{"compound": "CaZrSi2O7", "space_group": "C2", "system": "Tm on Ca's site", "method": "r2SCAN with HSE06 band edges", "remark": "further charges may be stable", "zero phonon line (hole capture at charge 0) [eV]": 5.10, "relaxation energy (hole capture at charge 0) [eV]": 1.10, "mean phonon energy (hole capture at charge 0) [meV]": 86, "lower bound on the Huang Rhys factor (hole capture at charge 0)": 12.8, "classical barrier to nonradiative capture (hole capture at charge 0) [eV]": 3.62, "emission peak if radiative (hole capture at charge 0) [eV]": 4.00}
{"compound": "(101) CuZn₂GaTe₄ surface", "space_group": "I-42m", "system": "top layer half a plane of Cu, then Te", "method": "r2SCAN+rVV10", "outer atoms move out from slab middle (Cu) [Å]": -0.97}
{"compound": "NbPd₉Cu₂", "space_group": "P4/mmm", "method": "r²SCAN", "volume [Å³ per atom]": 14.6}
{"compound": "SnSO₄", "space_group": "Pnma", "method": "r2SCAN+rVV10", "computed least direct gap [eV]": 4.61, "computed band gap with spin-orbit coupling [eV]": 4.42}
{"compound": "Ba3Pt2O7", "space_group": "Cc", "system": "(110) surface, ending in O over O and Ba2Pt2O3", "method": "r²SCAN", "work function [eV]": 3.93}
{"compound": "Cu₂MgSiSeS₃", "space_group": "Cm", "system": "V_S defect, site at 0.89 0 0.73, multiplicity 2, Wyckoff letter a", "method": "HSE", "remark": "further charges may be stable", "transition level above valence band (+2/0) [eV]": 0.45, "transition level below conduction band (+2/0) [eV]": 2.24, "transition level above valence band (0/-2) [eV]": 2.26, "transition level below conduction band (0/-2) [eV]": 0.43}
{"compound": "ordered AlAs₀.₅P₀.₅", "space_group": "P-4m2", "system": "Hᵢ defect, in the growth environment that most promotes this defect", "method": "r2SCAN with HSE06 band edges", "formation energy with Fermi level in mid gap [eV]": 1.86}
{"compound": "triclinic WO₃", "system": "Sb_W defect, lattice site 2i, frac. coords [0.25, 0.53, 0.72]", "method": "r2SCAN with HSE06 band edges", "unpaired electrons (charge +2)": 1, "unpaired electrons (charge +1)": 0.00, "unpaired electrons (charge 0)": 1, "unpaired electrons (charge -1)": 0.00}
{"compound": "Pb₂ZrTiO₆", "space_group": "R3m", "system": "P_Ti defect", "method": "DD-RSH-CAM", "transition level above valence band (+1/0) [eV]": 2.91, "transition level below conduction band (+1/0) [eV]": 1.45}
{"compound": "(101) gamma''-NbNi₃ surface", "space_group": "I4/mmm", "system": "top layer half a plane of Ni, then Ni and Nb", "method": "r²SCAN", "surface energy [J/m²]": 2.93}
{"compound": "(110) Mg₂VN₃ surface", "space_group": "C2/c", "system": "top layer Mg, then N and Mg, from the bulk band edges", "method": "HSE", "ionization energy [eV]": 3.71}
{"compound": "SrMg₂Sb₂", "space_group": "P-3m1", "system": "Mgᵢ defect", "method": "r2SCAN+rVV10 with HSE06 band edges", "remark": "further charges may be stable", "transition level above valence band (+2/+1) [eV]": 0.83, "transition level below conduction band (+2/+1) [eV]": 0.67, "transition level above valence band (+1/0) [eV]": 1.13, "transition level below conduction band (+1/0) [eV]": 0.37}
{"compound": "zinc-blende GaAs", "space_group": "F-43m", "system": "S on As's site next to S on As's site", "method": "r²SCAN", "binding energy (positive if they attract) (S_As(+1) + S_As(+1) → S_As–S_As(+2)) [eV]": -0.28}
{"compound": "alpha-quartz GeO₂", "space_group": "P3₁21", "system": "V_Ge–Hᵢ pair", "method": "HSE", "remark": "v_Ge–H_i(+1) can rearrange into a lower defect; v_Ge–H_i can rearrange into a lower defect; shallow levels aren't counted", "highest stable charge [e]": 1}
{"compound": "(010) VSe₅ surface", "space_group": "Cmcm", "system": "top layer 2 Se, then Se", "method": "r2SCAN+rVV10", "cleavage energy [meV/Å²]": 18.4, "tensile surface stress averaged over directions [N/m]": 0.0}
{"compound": "Ba2B4Se13", "space_group": "P21/c", "system": "N on Se's site, site 4e at 0.09 0.12 0.49", "method": "r2SCAN with HSE06 band edges", "zero phonon line (electron capture at charge 0) [eV]": 1.29, "relaxation energy (electron capture at charge 0) [eV]": 0.48, "mean phonon energy (electron capture at charge 0) [meV]": 26, "classical barrier to nonradiative capture (electron capture at charge 0) [eV]": 0.35, "emission peak if radiative (electron capture at charge 0) [eV]": 0.82, "emission width at 300 K (electron capture at charge 0) [eV]": 0.38}